Simulation summary

Q: What does r2SCAN meta-GGA give for Nb (Im-3m) (-2% uniaxial strain along [001])?
A: The DOS near EF (about ±0.2 eV) is 1.478 states/eV per atom, the average Fermi velocity is 5.705 10⁵ m/s, the E(ε) − E(0) is 3.009 meV/atom and the σ (uniaxial, tension positive) is -3.014 GPa.

Task: estimate the HSE06 hybrid DFT result for Fe₃Cu₂ (R3̄m, #166) (remark: not the ground state).
Answer: DOS near EF (about ±0.2 eV) 0.418 states/eV per atom, spin polarization P close to the Fermi level -50.60 % and largest atomic spin magnetic moment 3.006 Bohr magnetons